Calculated properties

When an ordered monolayer of the phosphonic acid C6H2F5O3P (R-PO(OH)2 → RPO3H* + ½ H2, R = pentafluorophenyl) on (111) face of bare gold (2.75 molecules per nm², 1 per cell) is calculated with optB88-vdW on rev-vdW-DF2 geometries (remark: not checked against measurements; without the herringbone reconstruction), the energy change per molecule on reaction of the gas with the uncoated surface (negative if energy is released) is -0.84 eV.
We ran rev-vdW-DF2 on SiH4/Rh(111) precovered with hfac at a density of 1.3 nm⁻² (1.57 nm² cell, hfac: hexafluoroacetylacetonate) (remark: this method missed its lab check on clean surfaces; an adsorbed state may be short-lived; only a state on top of the layer, and a chemisorbed one may have been missed; it may split as it lands) and found that its adsorption energy (negative values indicate binding) is -0.15 eV.
When a Zr–H defect pair (Zr_Al–H_i) in alpha-Al2O3 (charge -2, spin 1, about C3 symmetry, nucleus: Al with 6 O at 1.83 to 2.02 Å, 3.44 Å from the atom with the most spin, mean of 3 alike) is calculated with DD-PBE0 on HSE06 geometries (remark: the isotropic part lacks core polarization), the isotropic ²⁷Al HFCC is 5.60 MHz and the ²⁷Al anisotropic hyperfine constant b (A∥ = a + 2b) is 0.52 MHz.
When an H atom (neighbours In at 1.91 Å (which has 3 O), In at 1.93 Å (5 O); nearest O at 2.67 and 2.69 Å) at an O vacancy with one H 2.5 Å away (charge -1; as H on metal; the missing O was bonded to 4 In; the metals nearest to the vacant site are In at 1.6 Å, In at 1.9 Å, In at 2.4 Å, In at 2.6 Å and Zn at 3.6 Å) in amorphous oxide of In and Zn in the atomic ratio 2:1 is calculated with HSE06 on r2SCAN geometries (remark: such values missed their lab check, which had only other elements; a learned potential made the glass; it may ionize in a larger cell; metals trap two of the electrons, and in HSE06 such forms are almost never as stable as charge +1), the nuclear quadrupole coupling constant C_Q of ²H is 0.042 MHz and the electric-field-gradient (EFG) asymmetry η is 0.46.
When HfCp(NMe2)3 adsorbed on Si(100)-(2×1), with one NH2 and one H on each dimer, and every NH2 on the same side of the row (coverage 0.85 per nm², intact) is calculated with r2SCAN+rVV10, the deformation energy of the substrate is 0.05 eV, the E(adsorbate in adsorbed geometry) − E(relaxed free adsorbate) is 0.04 eV, the interaction energy (E_int) of the distorted fragments, adsorbate and surface is -0.83 eV and the ΔE_c,nl on adsorption (nonlocal dispersion term) is -0.55 eV.
When a C–La defect pair (C_O–La_Hf) in ordered Hf0.5Zr0.5O2 (space group Pc, #7) (an ordered alloy, in its lowest form at each charge) is calculated with HSE06 hybrid DFT (remark: not checked against measurements), the defect relaxation volume in charge state -1 at E_F = E_VBM is 16.8 Å³, the relaxation volume ΔV_rel of the -1 charge state, Fermi energy at the conduction band edge is 15.0 Å³, the dE_f/dε_∥ ((001) biaxial strain, tension positive, charge state -1, E_F = E_VBM) is -200 meV/% and the dE^f/dε under [100] uniaxial tension, charge state -1, E_F = E_V is -85 meV/%.
We ran r2SCAN-D4//ωB97X-D3(BJ) on the gas-phase abstraction by Cl from Rh(N,N'-dimethylacetamidinate)(CO)2, giving Rh(CH3NC(CH2)NCH3)(CO)2 + HCl (Me-amd: N,N'-dimethylacetamidinate) (remark: the same calculation in ωB97M-V missed its lab check on transition metals' reaction enthalpies) and found that its H(products) − H(reactants) at 298 K is -50.4 kJ mol⁻¹.
We ran r2SCAN+rVV10 on a shorted capacitor of polar (Pca21) Hf0.5Zr0.5O2 (001) between Mo(110) electrodes (8 cation planes thick, ordered alloy, bcc Mo strained to fit the film, abrupt single-domain model, polarization counted from cubic fluorite, polarized from bottom to top, with one added O atom in the top electrode, one per 79 Å², neutral cell, planes counted from the interface that the polarization points away from) (remark: not checked against measurements) and found that its cation–anion polar displacement along the film normal in cation plane 2 is 0.27 Å, its cation–anion polar displacement along the film normal in cation plane 3 is 0.28 Å, its cation–anion polar displacement along the film normal in cation plane 4 is 0.29 Å, its cation–anion polar displacement along the film normal in cation plane 5 is 0.29 Å, its cation–anion polar displacement along the film normal in cation plane 6 is 0.29 Å and its cation–anion polar displacement along the film normal in cation plane 7 is 0.29 Å.
We ran r2SCAN meta-GGA on O_i at the a-SiO2/a-InGaZnO4 interface (model no. 2) (4.0 Å into the amorphous InGaZnO4 from interface 2, bonded to 2 In + 1 Zn at charge +1, bonded to 2 In + 1 Zn at charge -2, Fermi level at the VBM of amorphous InGaZnO4, against O2 molecules) (remark: one site in one model; the defect moves or rebonds away from this site; not converged with the cell's size; not checked against measurements) and found that its ΔE_f, charge state -2 is 2.21 eV.
When H in an interstitial position in cubic BAs (space group F-43m, #216) (net spin 1 μB at charge 0 and 0 μB at charge -1, in a metastable form at charge 0) is calculated with HISS (remark: such values missed their lab check), the spectral width of the emission at T = 0 K (e⁻ capture, initial q = 0) is 0.34 eV and the emission FWHM at 0 K for hole capture in charge state -1 is 0.13 eV.
We ran rev-vdW-DF2 on the band of the Ru-C stretch of CH bonded to two C and Ru (mixed with the antisymmetric Hf-O stretch of O bonded to three Hf and Ru; symmetric Hf-O stretch of O bonded to two Hf and Ru; one mode per cell) at the reacting site after the step O-H* + RuCp2 → O-Ru(C5H5)* + CpH on hydroxylated monoclinic HfO2(-111), with 2.3 terminal OH and 2.3 bridging OH per nm² (1.3 nm² cell) (remark: the product may have lower forms) and found that its average interatomic distance in the bonds that stretch is 2.151 Å.
When an O atom (bonded to 1 In and 2 Ga; 2.90 Å from the defect) at an O vacancy (charge 0; the missing O was bonded to 1 In and 2 Ga; nearest metals Ga at 1.5 Å, In at 1.8 Å, Ga at 2.3 Å, Ga at 3.2 Å and Ga at 3.4 Å) in amorphous oxide of In and Ga in the atomic ratio 1:5 is calculated with r2SCAN meta-GGA (remark: such values missed their lab check; a learned potential made the glass), the ¹⁷O quadrupole coupling C_Q (eQV_zz/h) is 5.03 MHz and the electric-field-gradient (EFG) asymmetry η is 0.41.
We ran DFT-LDA on antipolar orthorhombic (Pbca) Hf0.5Zr0.5O2 with Sr on 3.12% of the cation sites and compensating vacancies on 1.56% of the O sites (clamped to the polar phase's (001) plane at +3% biaxial strain, in its own lowest orientation, one quasi-random Zr16Hf15SrO63 cell) (remark: not checked against measurements) and found that its ΔE relative to the polar Pca2_1 film is -38.3 meV per formula unit.
When C on B's site next to O on N's site in h-BN (space group P63/mmc) (at the measured lattice, charge 0, Cs symmetry) is calculated with DFT (PBEsol), the interatomic distance d_O–B from the defect O, averaged over 2 adjacent B atoms is 1.396 Å and the interatomic distance d_C–N from the defect C, averaged over 2 adjacent N atoms is 1.404 Å.
When a freestanding (100)-oriented film of rocksalt MgO (Fm-3m, 7 cation layers thick) (3×3 cell, bare, doped with 1 Ba for Mg per 79 Å² cell, dopants in the outermost cation layer) is calculated with r2SCAN on r2SCAN+rVV10 geometries (remark: not checked against measurements), the solution energy (taking up rock-salt BaO and giving off rock-salt MgO) is -0.046 eV per Ba and the doping-induced change in the vacuum level difference (dopant-side surface minus opposite surface) is -1.39 eV.
We ran r2SCAN meta-GGA on an O atom (bonded to 3 In; 3.65 Å from the defect) at interstitial H (charge +1; as a hydroxyl; nearest metals In at 2.6 Å, Zn at 2.7 Å, In at 2.8 Å, In at 2.8 Å and Ga at 2.9 Å) in a-InGaZnO (In:Ga:Zn = 5:1:6) (remark: such values missed their lab check; a learned potential made the glass) and found that its ¹⁷O quadrupole coupling C_Q (eQV_zz/h) is 5.00 MHz and its electric-field-gradient (EFG) asymmetry η is 0.37.
When a Ga atom (bonded to 3 N at 1.99 to 2.05 Å; 1.8 Å from the defect's centre; 0.6 Å into the GaN from the interface at the Ga face (0001) of GaN) at an O vacancy (charge 0; 1.1 Å into the amorphous Al2O3 from the interface at the Ga face (0001) of GaN) in a stack of GaN(0001) with an overlayer of Al2O3 is calculated with PBEsol ΔSCF on HSE06 geometries (remark: atoms' shifts narrowly missed their lab check; one small model of the interface; the glass has partly ordered), the shift in the gallium 2p core-electron binding energy from its mean inside the pristine GaN is -0.16 eV, the initial-state component of the Ga 2p binding-energy shift, referenced to the average peak position inside the pristine GaN is 0.06 eV and the final-state contribution to the Ga 2p binding-energy shift relative to the mean line inside defect-free GaN is -0.22 eV.
When Fe on Ga's site at the perfect basal screw dislocation in GaN (space group P63mc) (Burgers vector 1/3⟨11-20⟩, line along ⟨11-20⟩, core structure: shuffle set, in the middle of a six-membered ring, one defect per 12.7 Å of line) is calculated with r2SCAN meta-GGA (remark: not checked against measurements), the +1/0 charge-state transition energy at the dislocation core, referenced to the bulk valence band edge is 0.35 eV and the 0/-1 charge-state transition energy at the dislocation core, referenced to the bulk valence band edge is 1.86 eV.
When an O atom (bonded to 1 Ga and 2 Zn; 2.92 Å from the defect) at an O vacancy (charge +2; the missing O was bonded to 1 Ga and 2 Zn; nearest metals Zn at 2.4 Å, Zn at 2.5 Å, Ga at 3.0 Å, Zn at 3.1 Å and Ga at 3.3 Å) in a-InGaZnO (In:Ga:Zn = 1:1:2) is calculated with HSE06 on r2SCAN geometries (remark: such values missed their lab check; a learned potential made the glass), the ¹⁷O quadrupole coupling C_Q (eQV_zz/h) is 5.46 MHz.
We ran rev-vdW-DF2 on r2SCAN+rVV10 geometries on the reaction Ge-S + H2 → Ge-H + H-S of one molecule with one Ge-S bond in GeS2 (amorphous) (at one 2.26 Å bond picked as typical, with the attacked Ge bonded to 4 S, and the leaving S to 2 Ge at an angle of 82° to the bond) (remark: barely checked against measurements; a learned potential made the glass; probably about 0.2 eV too low, to judge by coupled cluster on molecules) and found that its E_TS (vs. free gas + empty glass) is 1.93 eV and its reaction barrier measured from the molecule's most stable state beside the bond is 1.70 eV.
We ran HSE06 on r2SCAN geometries on an O atom (bonded to 2 In and 2 Zn; 2.43 Å from the defect) at an O vacancy (charge +2; the missing O was bonded to 3 In and 1 Zn; nearest metals In at 2.2 Å, Zn at 2.2 Å, In at 2.5 Å, In at 2.5 Å and Zn at 3.2 Å) in amorphous oxide of In and Zn in the atomic ratio 1:2 (remark: such values missed their lab check; a learned potential made the glass; includes a lasting rearrangement of the glass; the sign means little, as η is near 1) and found that its ¹⁷O quadrupole coupling C_Q (eQV_zz/h) is 2.46 MHz.
We ran HSE06 hybrid DFT on interstitial N near the interface of SiO2 on Si3N4 (1.3 Å into the amorphous Si3N4 from interface 1, bonded to 1 N + 1 Si at charge +1, bonded to 1 N + 2 Si at charge -1) (remark: one site in one model; the glass itself may hold the carrier; this method missed its lab check) and found that its E − E_V of amorphous Si3N4 for the vertical +1 → 0 transition is 2.08 eV, its lattice relaxation energy following the vertical +1 → 0 transition is 1.38 eV, its E − E_V of amorphous Si3N4 for the vertical 0 → +1 transition is -0.27 eV, its lattice relaxation energy following the vertical 0 → +1 transition is 0.97 eV and its ΔQ (+1/0) is 1.9 amu^½ Å.
When a bilayer of GaSe-type GaInSe2 (Se-In-Ga-Se from the bottom) on GaSe-type GaInSe2 (Se-Ga-In-Se from the bottom) in AbbA BccB stacking (sites lettered from the bottom, anions in capitals) is calculated with rev-vdW-DF2 (remark: not checked against measurements; sensitive to the choice of valence shells), the interlayer separation measured between the facing planes of atoms is 3.083 Å.
When interstitial Ir in beta-Si3N4 (space group P63/m) (charge -3, atom: Si with 4 N at 1.81 to 1.91 Å and 1 Ir at 2.40 Å, 2.4 Å from the defect) is calculated with PBEsol ΔSCF on r2SCAN geometries (remark: such values missed their lab check; the frozen core may make Si's shifts 10 to 20% too large), the Si 2p core-level shift (CLS) referenced to the ideal bulk crystal is -2.06 eV.
When gaseous GaMe (name: methylgallium) is calculated with G0W0@ωB97X-D3(BJ)//ωB97X-D3(BJ), the binding energy of occupied level 1 counted down from the HOMO, degenerate levels counted once is 7.9 eV.
We ran DFT (PBEsol) on H_1 on Zn(0001) (remark: the same calculation in r2SCAN+rVV10 missed its lab check on barriers) and found that its hopping barrier along the easiest diffusion direction is 0.072 eV.
We ran rev-vdW-DF2 on the reaction AlH3(N(CH3)3)* → AlH2(N(CH3)3)* + H* on Al/Rh-terminated RhAl(110) precovered with 11.9 F per nm² (1.01 nm² cell) (remark: this method missed its lab check on clean surfaces' barriers; the layer has a lower arrangement that the search missed; the saddle has no imaginary mode on a rigid slab; the surface itself rearranges; counts from the reactant's rearranged layer; may include a further rebuilding of the surface; any barrier to entering the layer is left out; the saddle is mainly another motion than the bond's breaking) and found that its energy of the activated complex relative to the reactant in the gas phase is -4.03 eV.
We ran r2SCAN molecular dynamics on the recoil ejection of Si from the surface of α-cristobalite SiO2(101) slab bearing 4.9 fluorine atoms per square nanometer (kick along the outward normal to the Si atom, which has 4 Si-O bonds to the surface and lies 2.44 Å below the highest atom, 1.63 nm² cell at 0 K, one trajectory after a recoil of 32.23 eV) and found that its m(Si) within the atomic spheres at t = 34.25 fs is 0.22 Bohr magnetons, its m(Si) within the atomic spheres at t = 42.48 fs is 0.31 Bohr magnetons, its m(Si) within the atomic spheres at t = 50.21 fs is 0.35 Bohr magnetons, its m(Si) within the atomic spheres at t = 60.47 fs is 0.41 Bohr magnetons and its m(Si) within the atomic spheres at t = 71.51 fs is 0.44 Bohr magnetons.
When EtSH/Nb(110) (clean surface) (coverage 0.81 per nm², intact) is calculated with r2SCAN+rVV10 (remark: this method missed its lab check; at best metastable, as a reacted form is lower in r2SCAN+rVV10), the E_ads (negative for stable adsorption) is -1.81 eV.
When an ordered monolayer of the carboxylic acid C7H5F9O2 (R-COOH → RCOO* + ½ H2, R = 1H,1H,2H,2H-perfluorohexyl) on (100) face of bare copper (3.16 molecules per nm², 1 per cell) is calculated with rev-vdW-DF2, the number of gauche torsions along the tails, N_g is 0 per cell, the average number of bonds between adsorbate and surface, N_b is 3 per molecule and the average O–Cu bond length (molecule–surface) is 2.08 Å.
When an O atom (neighbours In at 2.06 Å (which has 5 O), In at 2.14 Å (5 O), In at 2.36 Å (6 O), In at 2.42 Å (6 O); 3.62 Å from the defect) at an O vacancy (charge +2; the missing O was bonded to 4 In; nearest metals In at 2.1 Å, In at 2.2 Å, In at 2.4 Å, In at 2.6 Å and In at 3.5 Å) in amorphous In-Ga oxide (In:Ga = 3:1) (1 eV broadening, energy scale calibrated to ZnO's measured peak) is calculated with r2SCAN with a full core hole (remark: not checked against measurements; a learned potential made the glass; the structure isn't a minimum in HSE06), the O K-edge absorption intensity at the top of peak 1 of 4 (as a cross section) is 1.20 Mb, the O K-edge XANES peak height (absolute cross section, 2nd of 4 peaks) is 0.71 Mb, the O K-edge XANES intensity at the top of peak 3 of 4 (as a cross section) is 0.63 Mb and the cross section at the 4th of 4 maxima in the O K-edge XANES is 0.41 Mb.
We ran ωB97X-D3(BJ) on the prereaction complex for gas-phase formation of RhH(CH2CHCH2)Br(CO) from Rh(CH2CHCH2)(CO) and HBr by oxidative addition (OA) (singlet) and found that its entropy minus the summed entropies of the isolated reactants, all at 1 bar and 298 K is -133.2 J/(mol K) and its net charge of the first reactant fragment from Hirshfeld population analysis is -0.17 e.